Simulation summary

Crystal, Space group, System, Functional, Remark, Result
HfSnPt2S8, P1, "point defect S_i^0, supercell size: 24 atoms", r2SCAN+D3(BJ), -, largest atomic shift in the host crystal 1.068 Å
Ba2IrZnN, P4/mmm, -, PET-OMAD-S (machine-learned potential), -, elastic stiffness constant C11 98.62 GPa; elastic stiffness constant C12 14.96 GPa; elastic stiffness constant C13 27.26 GPa; elastic stiffness constant C33 279.8 GPa; elastic stiffness constant C44 13.44 GPa
MnCoNi2, I4/mmm, -, DFT (PBEsol), without LO-TO splitting, highest Γ-point phonon frequency 300 cm^-1
Mg3HfTi2N6, C2/m, -, DFT (LDA), doubtful: it includes the strain energy of another functional's geometry, E_form -1.73 eV atom⁻¹
Ca3PdIn3Sn2(10-10), P-62m, slab thickness = 6.5 Å, DFT (r2SCAN), -, surface energy γ 0.85 J m-2
Pd3S, Cmcm, "point defect Bi_Pd (9-fold site), site fraction 1/24", WC, doubtful: it includes the strain energy of another functional's geometry, ΔE_sub 0.84 eV
PtNiF2, R-3m, "(11-20) surface, 8.4 Å film", optB86b-vdW, -, vacuum work function 5.24 eV
Sr4HfTiO8, Cmmm, -, hybrid DFT (HSE06), -, E_form -3.26 eV atom⁻¹
Ba3P2S8, P-3m1, -, PBE0-1/3, -, photon energy at which the absorption coefficient reaches 10 μm⁻¹ 5.654 eV; R(589 nm) 12.85 %; index of refraction at 589 nm 2.118; extinction coefficient k at 589 nm 0.000; index of refraction at 193 nm 2.848; extinction coefficient k at 193 nm 0.760
Cs2BaCd2Se4, C2/m, -, r2SCAN+SOC, doubtful: it includes the strain energy of another functional's geometry, E_form -1.39 eV atom⁻¹
HfN(10-10), P6_3/mmc, slab thickness = 10.8 Å, PET-OMat-S (machine-learned potential), -, surface energy γ 1.54 J m-2
Ca2Cu3, P-3m1, -, DFT (LDA), -, computed bandgap 0.00 eV
Ti4GaC2Se, P-6m2, -, PET-MAD-S 1.6 (machine-learned potential), -, min. optical phonon freq. at Γ (imag. as negative) 99.08 cm^-1
MgZn3O4(010), Cmcm, slab thickness = 7.8 Å, DFT (r2SCAN), -, mean NN distance 1.889 Å; film thickness (nucleus to nucleus) 6.835 Å; minimum interatomic distance 1.502 Å
L12 FePd3, Pm-3m, "Rh substituting for Fe, 1 in 8", HSE12s, -, density of states N(E) averaged over approximately EF ± 0.4 eV 0.391 states/eV per atom; spin polarization near the Fermi level -37.91 %; highest spin moment of any atom 3.981 Bohr magnetons
PtAu, Cmmm, "(100) surface, 8.3 Å film", DFT (PBEsol), -, surface energy γ 2.13 J m-2